Q: What does DFT (r2SCAN) give for Ti₁₃Bi₃ (No. 38)?
A: The calculated band gap in the presence of spin-orbit coupling is 0.00 eV.

Task: estimate the r2SCAN+U result for Na₂CuFeO₄ (No. 10).
Answer: nearest-neighbour bond length d(Cu–O) 2.03 Å, nearest-neighbour bond length d(Fe–O) 2.04 Å and nearest-neighbour bond length d(Na–O) 2.33 Å